compound  theory  remark  result
the gas-phase reaction HfCl3 → HfCl2 + Cl  PBE0-D3(BJ)  not checked against measurements  reaction enthalpy at 298 K 507.9 kJ mol⁻¹; ΔS at 298 K and 1 bar 123 J/(mol K)
protolytic ligand substitution of ScCl3(g) with HN(CH3)2(g) that produces Sc(N(CH3)2)Cl2(g) and releases HCl(g)  PBE0-D3(BJ)//ωB97X-D3(BJ)  the same calculation in ωB97M-V missed its lab check on transition metals' reaction enthalpies  enthalpy of reaction at 298 K 77.9 kJ mol⁻¹